Computed values

[ωB97M-V/C-PCM//B3LYP-D4] Si-N bond breaking by H3PO4 + H3O⁺ (aqueous, SiO_xN_y cluster model Si(OSiH3)(NH2)2-NHSiH3), 3 further explicit waters, etchant at 1 mol/L, its parts already together, associative path (remark: this method missed its lab check): Gibbs energy of the sixth intermediate relative to the separated reactants (adduct, 25 °C) = -109.5 kJ/mol, Gibbs energy of the seventh transition state relative to the separated reactants (Si-N breaks, 25 °C) = -70.2 kJ/mol, Gibbs energy of the product complex relative to the separated reactants (25 °C) = -104.6 kJ/mol
[HSE06-D3(BJ)//r2SCAN+rVV10] bare a-InGaZnO4, etch step F2(g) → F (on 1 O) + F (on 2 Zn) (F2 breaking its F-F bond), 1.16 nm² cell (remark: not checked against measurements; one patch of a glass that a learned potential made): adsorption energy before reaction (negative if bound) = -0.04 eV